Calculated properties

When ordered Sr0.75Ca0.25 in Pm-3m is calculated with GGA-PBEsol, the incompressibility is 13 GPa.
When Ba3Al3Si2GeH3 in R3 is calculated with PET-OMAD-S (machine-learned potential), the incompressibility is 48 GPa.